Formula & Symmetry & Case & Functional & Remark & Result & experiment \\
\hline
Si-I & - & interstitial fluorine atom complexed with substitutional gold, charge +1, spin 1/2, about Cs symmetry, nucleus: F with 1 Si at 1.62 Å, part of the defect, 3.19 Å from the atom with the most spin & r2SCAN on HSE06 geometries & - & net unpaired spin inside the atomic Voronoi polyhedron 0.013 electrons & - \\
trigonal CTa2 & P-3m1 & molybdenum substituting for tantalum & RPBE on r2SCAN geometries & not checked against measurements & dissolution energy of Mo with elemental bulk Mo and Ta as reference states 0.79 eV & - \\
cubic Al3Sc & Pm-3m & random distribution of Al on the Sc sublattice, 5.8 defects per 100 lattice sites, i.e. 23% of the Sc sublattice & DFT-PBEsol & - & density 2.99 g/cc; volume change relative to the perfect crystal with the same number of lattice sites (uncertainty at least 0.5 percentage points) -0.3 % & - \\
rock salt CaO & - & - & HSE06 on r2SCAN+rVV10 geometries & - & calculated electronic band gap 5.34 eV & band gap 6.9 eV (direct, optical) \\
reaction Co(EtCp)2(g) + 5 H2(g) → Co(s) + 7 C2H4(g) & - & - & rev-vdW-DF2 & this method missed its lab check, putting depositions too far uphill & ΔEel for the reaction 1.95 eV; reaction free energy at 200 °C with each gas at 1 bar 0.79 eV; reaction free energy at 300 °C with each gas at 1 bar 0.45 eV; reaction free energy at 400 °C with each gas at 1 bar 0.13 eV & - \\
ZrO2:Er (Pca2₁, 6.25% cation-site substitution, 1.56% of O sites vacant for charge balance) & - & (001) layer strained biaxially by 0%, random alloy modelled by a single Zr30Er2O63 SQS, no domain walls, long axis as 1 and polarization direction as 3, fluorite taken as the nonpolar reference & r2SCAN+rVV10 & not checked against measurements & effective thin-film piezoelectric coefficient d33,f (substrate-clamped, along the surface normal) -4.04 pm/V & - \\
orthorhombic Si2Ti & Cmcm & interstitial boron atom & r2SCAN + defect scattering theory & not checked against measurements & average residual resistivity per at.% over crystal directions, dilute limit 12.1 μΩ cm per at.%; dρ_0,a/dc (c → 0) 6.72 μΩ cm per at.%; dρ_0,b/dc (c → 0) 20.7 μΩ cm per at.%; specific residual resistivity along the c axis (dilute limit) 8.79 μΩ cm per at.% & - \\
aqueous-phase [Pb(C6H5O7)(H2O)2]− & - & roughly square pyramidal, singlet, ligand bound by 1 alcohol OH and 2 carboxyl O, protonated at coordinated alcohol O; ligand, in any protonation state: citrate & B3LYP-D4/C-PCM with no outer waters & - & highest vibrational wavenumber in the harmonic approximation 3830 cm⁻¹ & - \\
W(110)/a-HfO2/W(110) & - & Hf atom (bonded to 6 O at 2.04 to 2.25 Å; 3.1 Å into the amorphous HfO2 from the electrode's outer plane) in a stack & PBEsol ΔSCF on r2SCAN geometries & atoms' shifts narrowly missed their lab check; one small model of the interface; the stack has a lower, rebuilt form; a final state screened by an electron from the metal, up to 1 eV under the poorly screened one; the oxide's binding energies are probably too high & Hf 4f core-level shift relative to the free HfF4 molecule (solid BE from EF, molecular BE from E_vac) -8.68 eV & - \\
B–F bond-breaking reaction between [BF3-F]⁻ and OH⁻ in aqueous medium & - & reactants plus 3 explicit H2O, etchant conc. 1 M, direct non-adduct route & LC-ωPBE-D3(BJ)/SMD//B3LYP-D4 & this method missed its lab check; continuum solvation is poor at so high a charge & Gibbs free energy barrier at 25 °C (largest rise from the reactants or any preceding minimum) 204.8 kJ/mol; decadic logarithm of the Eyring–Polanyi rate per bond in s⁻¹ at 25 °C with etchant at 1 mol dm⁻³ -23.1 & - \\
amorphous InGaZnO_x (In/Ga/Zn molar ratio 2/3/1) & - & O atom (bonded to 1 In and 2 Ga; 2.77 Å from the defect) at interstitial H (charge -1; as H on metal; nearest metals Ga at 1.6 Å, In at 2.2 Å, Ga at 3.0 Å, Zn at 3.0 Å and Ga at 3.3 Å) & HSE06 on r2SCAN geometries & such values missed their lab check; a learned potential made the glass; usually not the lowest form at this charge; includes a lasting rearrangement of the glass & ¹⁷O QCC (C_Q) 5.03 MHz & - \\
clean TiN(100) & - & reaction Ru(EtCp)(dmpd) → Ru(dmpd)* + EtCp* (Ru(EtCp)(dmpd) = (2,4-dimethylpentadienyl)(ethylcyclopentadienyl)ruthenium) at a full inhibitor layer of 3-hexyne (bound by hexyne → C6H9* + ½ H2; 2.8 per nm²), A = 1.78 nm², P = 10 Pa & transition-state theory on rev-vdW-DF2//r2SCAN+rVV10 & not checked against measurements; a surface atom is drawn up, over an unknown barrier; from a constrained structure, not a true saddle; the final products' energy is unknown; with estimated vibrations & log10(net TOF / s⁻¹) at 150 °C, without competing reactions -55.1; log10(net TOF / s⁻¹) at 250 °C, without competing reactions -44.8; log10(net TOF / s⁻¹) at 350 °C, without competing reactions -37.8 & - \\
gas-phase PO2H fragmenting into P(O)H and atomic oxygen & - & - & B2GP-PLYP-D3(BJ)//ωB97X-D3(BJ) & not checked against measurements & D_0 5.77 eV & - \\
gaseous NSi2H6 & - & name: disilylaminyl radical & binary-encounter-Bethe (BEB) theory on Hartree-Fock orbitals with an ωB97M-V threshold & - & σ_max (total electron-impact ionization) 9.73 Å² & - \\
a-InGaZnO4 at a low density of 4.75 g/cm³ & - & O atom (bonded to 1 In, 1 Ga and 1 Zn at 1.79 to 2.21 Å), undefected host, quenched structure no. 6 & r2SCAN with semicore states & such values missed their lab check; a learned potential made the glass & ¹⁷O QCC (C_Q) 4.67 MHz & - \\
a 2-atom Ti cluster on monolayer MoS2 & - & lowest form found, unreacted with the surface & r2SCAN+rVV10 & this method missed its lab check; rests on an intact structure that is metastable against reacting with the surface & energy released per atom when isolated adatoms aggregate into the cluster (positive if exothermic) 0.46 eV; E_detach (one atom to an isolated adatom) 0.93 eV; energy per atom relative to the bulk metal 1.99 eV; Eb/n relative to isolated gas-phase atoms (positive = bound) 2.88 eV & - \\
gas-phase ion-pair formation e⁻ + TaCl3(NEtMe) → TaCl2(NEtMe)⁺ + Cl⁻ + e⁻ & - & - & ωB97M-V//ωB97X-D3(BJ) & not checked against measurements & thermodynamic threshold energy at 0 K 7.54 eV & - \\
reaction IrF* → Ir* + F* on Ir(211) precovered with 7.3 CO per nm² & - & supercell area of 1.09 nm² & rev-vdW-DF2 & this method missed its lab check on clean surfaces' barriers; the layer rearranges into a higher form than its reference, and a lower one may exist; the layer has a lower arrangement that the search missed & energy barrier for the surface reaction from the adsorbed initial state 0.83 eV & - \\
zinc-blende AlP & F-43m & Ga on Al's site, with the pure elements as reservoirs & DFT-HSE06 & not checked against measurements & formation energy (EF = Eg/2) 0.45 eV; ground-state defect charge for EF − EV = Eg/2 0.00 e; energy of formation for net charge 0 with the electron chemical potential at the VBM 0.45 eV & - \\
amorphous SiBCN with 8 at.% H (Si28B24N54C8H10 model) & - & reaction B-C + NH3 → B-NH2 + H-C of one molecule with one B-C bond, lowest identified by screening such bonds & rev-vdW-DF2 on r2SCAN+rVV10 geometries & barely checked against measurements; the glass is a bond-switching model; this glass's gap and easiest reactions may be those of defects; probably about 0.2 eV too low, to judge by coupled cluster on molecules & barrier height ΔE‡ relative to the infinitely separated molecule and glass 0.04 eV & - \\
Si(001)-(2×1) with all other surface sites capped by H & - & reaction SiH2Cl2(g) → SiH2Cl* + Cl* (dissociative adsorption; SiH2Cl goes to the Si atom and Cl to the Ge atom) at neighbouring atoms of two dimers in one row (bare Si and bare Ge), 2.36 nm² supercell & r2SCAN+rVV10 & not checked against measurements & reactant adsorption energy (negative if bound) -0.37 eV; reaction energy relative to the separated reactants -1.92 eV; product energy referenced to the separated reactants, at the energetically preferred site found -2.36 eV & - \\
BHCl2(a) → BHCl(a) + Cl(a) on the W(110) facet & - & - & optB88-vdW//rev-vdW-DF2 & the same calculation in rev-vdW-DF2 missed its lab check & energy barrier for the surface reaction from the adsorbed initial state 0.09 eV; transition-state energy referenced to the vapour-phase reactant -2.25 eV & - \\
proton dissociation step [Ti(OH)(H2O)5]^2+ <=> [Ti(OH)2(H2O)4]^+ + H^+ in water & - & - & PBE0-D3(BJ)/SMD//B3LYP-D4 with 12 explicit outer waters & the same calculation in ωB97M-V/SMD missed its lab check; the method's mean absolute error on like measurements is 2.2 log units & acid dissociation constant (pKa) at 25 °C 3.0 & - \\
Gd-doped, O-deficient tetragonal ZrO2 (P42/nmc) with Gd on 6.25% of cation sites and compensating vacancies on 1.56% of O sites & - & in-plane lattice fixed to the polar phase's (111) plane at -3% biaxial strain, most stable orientation of this phase, one Zr30Gd2O63 special quasirandom structure & DFT (LDA) & the same calculation in r2SCAN+rVV10 missed its lab check; the tetragonal cell is distorted, and is tetragonal only on average & energy relative to the antipolar Pbca film -54.3 meV per formula unit & - \\